First-principles data

| Crystal | Symmetry | Method | Result |
|---|---|---|---|
| RbAgBiBr6 | #5 | DFT-HSE06 | magnitude of the largest Ag magnetic moment within atomic spheres 0.33 Bohr magnetons; magnitude of the largest Br magnetic moment within atomic spheres 0.13 Bohr magnetons |
| Ti4CoNi | #123 | DFT-r2SCAN | interband part of Im ε(ω) at a photon energy of 0.5 eV 58; interband part of Im ε(ω) at a photon energy of 0.75 eV 45; interband part of Im ε(ω) at a photon energy of 1 eV 35; interband part of Im ε(ω) at a photon energy of 1.25 eV 36; interband part of Im ε(ω) at a photon energy of 1.5 eV 33; interband part of Im ε(ω) at a photon energy of 2 eV 26 |
| BaSr2Mg2In2 | #166 | DFT-r2SCAN | hyperbolic bandwidth 0.00 eV; mean ε2 over 800–2500 nm (interband only, no Drude term) 22 |
| VRh3Zn2 | #123 | DFT-r2SCAN | K_0 210 GPa |
| Sr10CuRu4O20 | I4/m | DFT-HSE06 | calculated E_g 0.97 eV |
| PuPdGa | #194 | DFT-r2SCAN | average Bader volume of Pu 20.7 Å³; average Bader volume of Pd 22.0 Å³; average Bader volume of Ga 17.7 Å³ |
| Ca2Pd3ZnGa4 | #115 | DFT-r2SCAN | bare intraband plasma frequency ħω_p 5.52 eV; minimum Drude plasma frequency over polarization directions 4.41 eV; lowest volume plasmon energy E_p 12.15 eV; localized surface plasmon resonance quality factor −ε_1/ε_2 at 633 nm 1.6; solar absorptance α_s (opaque) 25 %; luminous transmittance of a 10 nm thick film 39 % |
| Cs2AgCl3 | Pnma | r²SCAN+rVV10 | B/G 2.51; compressional wave velocity 2.72 km/s; sound velocity v_T (shear mode) 1.39 km/s; mean acoustic wave velocity 1.56 km/s; Debye temperature (Θ_D) 144 K; minimum lattice contribution to the thermal conductivity 0.29 W/(m·K) |
| HoNiO3 (holmium nickelate) | #62 | r²SCAN+U | average Ho Bader charge 2.21 e; average Ni Bader charge 1.43 e; average O Bader charge -1.21 e |
| Cs3Ca2CdBr9 | #164 | DFT-HSE06 | calculated direct band gap 4.74 eV; calculated energy gap including spin-orbit interaction 4.48 eV |
| LaMg3In2 | #12 | DFT-r2SCAN | plasma frequency 2.41 eV; root-mean-square Fermi velocity 3.80 ×10⁵ m/s; ρλ 36.9 ×10⁻¹⁶ Ω m²; lowest plasma frequency ω_p 1.75 eV; largest intraband plasma frequency 2.82 eV; ρλ product along the best axis 28.7 ×10⁻¹⁶ Ω m² |
| KCrSnS4 | Pm | DFT-r2SCAN | d_NN(Cr–S) 2.44 Å; d_NN(Sn–S) 2.54 Å; d_NN(K–S) 3.18 Å |
| Hf2C | P-3m1 | DFT-r2SCAN | wavelength of the dip in R(λ) 510 nm; reflectivity at the dip 28 % |
| La2ScRhPd2Sn3 | #38 | DFT-r2SCAN | L* 77; CIELAB a* -1; CIELAB b* 0.00; chroma (C*_ab) 1 |
| YGe2NbO8 | #119 | DFT-r2SCAN | average Y Bader charge 2.30 e; average Ge Bader charge 2.46 e; average Nb Bader charge 2.94 e; average O Bader charge -1.27 e |
| MgInAlS4 | #74 | DFT-r2SCAN | distance to the convex hull 34 meV/atom; E_coh 3.98 eV atom⁻¹; ρ 3.43 g/cm^3 |
| CaAu10Al2 | #69 | DFT-r2SCAN | absorption cross section per unit volume of a small sphere in water from 400 to 700 nm 22 μm²/μm³; absorption cross section per unit volume of a small sphere in water from 700 to 1350 nm 3.1 μm²/μm³ |
| Y8BTe4Se3 | #166 | r²SCAN+rVV10 | G-modulus 45.7 GPa; modulus of elasticity in tension 114 GPa; Poisson coefficient 0.24; ρ 5.90 g/cm^3; bulk modulus 73.5 GPa; universal anisotropy 0.79 |
| Ba2Rh | #12 | r²SCAN+rVV10 | resistivity–mean free path product along the worst axis 49.1 ×10⁻¹⁶ Ω m²; transport spin polarisation -12 % |
| YZn2 | #74 | DFT-r2SCAN | average Bader volume of Y 16.6 Å³; average Bader volume of Zn 21.3 Å³ |
| CaCu2SnS4 | #121 | DFT-r2SCAN | centroid of the occupied S 3p PDOS (E_VBM = 0) -3.60 eV |
| YNiP2 | #129 | DFT-r2SCAN | electric field gradient V_zz at Y -1.96 ×10²¹ V/m²; Y quadrupolar asymmetry parameter η_Q 0.00; electric field gradient V_zz at Ni 2.78 ×10²¹ V/m²; Ni quadrupolar asymmetry parameter η_Q 0.00; Ni NQCC (absolute value) 10.9 MHz; highest Ni NQR frequency 5.44 MHz |
| Ni6RhPd | #123 | DFT-r2SCAN | ΔH_f 0.02 eV atom⁻¹ |
| CuCr(PO4)2 | #11 | r²SCAN+U | electric field gradient V_zz at Cu 18.5 ×10²¹ V/m²; Cu quadrupolar asymmetry parameter η_Q 0.41; Cu NQCC (absolute value) 98.6 MHz; highest Cu NQR frequency 50.6 MHz; electric field gradient V_zz at Cr -10.3 ×10²¹ V/m²; Cr quadrupolar asymmetry parameter η_Q 0.96 |
| C12H24Cl4CuN6O8S2 | #2 | DFT-HSE06 | calculated direct band gap 3.23 eV |
| orthorhombic lanthanum gallate | - | r²SCAN shifted to the HSE06 gap | photon energy at which the direct absorption coefficient reaches 1 μm⁻¹ 5.59 eV; calculated E_onset − E_g 0.17 eV; photon energy at which the direct absorption coefficient reaches 10 μm⁻¹ 6.24 eV; coefficient of direct absorption for 589 nm light 0.00 per μm; η_max of an ideal 0.5 μm thick solar cell (direct transitions only) 0.0 % |
| BaIrGa4 | #51 | DFT-r2SCAN | N(E_F) including spin-orbit coupling 0.34 per eV per atom |
| HfZrFeRu | #216 | DFT-r2SCAN | real permittivity ε′ at 633 nm 11; imaginary dielectric function ε_2(633 nm) 20 |
| RaSr3Co4O12 | #1 | r²SCAN+U | electron effective mass along a direction 14° from [100] 9.3 m_e; effective mass of electrons at an angle of 8° to [111] 26 m_e |
| C9H13N5O5 | P21 | r²SCAN+rVV10 | effective mass of electrons 29.00 m_e |
| K2CrNpSe4 | P2/m | r²SCAN+rVV10 | mean energy of the filled neptunium 5f states measured from the Fermi level -0.91 eV; Se 4p orbital occupancy per atom 4.8; mean energy of the filled selenium 4p states measured from the Fermi level -3.11 eV |
| ScMg2Ag | #63 | DFT-r2SCAN | Sc 3d orbital occupancy per atom 2.0; mean energy of the filled scandium 3d states measured from the Fermi level -1.14 eV; Ag 4d orbital occupancy per atom 9.8; mean energy of the filled silver 4d states measured from the Fermi level -5.46 eV |